Crystal & Space group & Method & Volume per atom [A^3/atom] \\
\hline
Sr3WS6 & C2/m & DFT (PBEsol) & 25 \\